DFT results

Cu2Al3 (P-3m1, No. 164), Cu-on-Al antisite defect, Wyckoff multiplicity 1, site symmetry -3m. by r2SCAN + dilute-defect thermodynamics (remark: not checked against measurements) → effective (Arrhenius) formation energy at 300 °C (stoichiometric crystal) 0.24 eV, effective (Arrhenius) formation energy at 300 °C (0.2 at.% excess Al) 0.48 eV, effective (Arrhenius) formation energy at 300 °C (0.2 at.% excess Cu) 0.08 eV
cobalt disilicide (Fm-3m, No. 225), Co-on-Si antisite defect by PBEsol + dilute-defect thermodynamics (remark: not checked against measurements) → effective (Arrhenius) formation energy at 300 °C (stoichiometric crystal) 2.69 eV, effective (Arrhenius) formation energy at 300 °C (0.2 at.% excess Co) 1.81 eV, effective (Arrhenius) formation energy at 300 °C (0.2 at.% excess Si) 3.21 eV